Calculated properties

Calculations on Mo₂WTaP₄ (#25) with SevenNet-l3i5 (machine-learned potential) yield a bulk modulus of 231 GPa. With DFT (LDA), we obtain for Ba₂F₂IBr (#99) (1 + 1 superlattice) a mean electron effective mass of 0.49 m_e.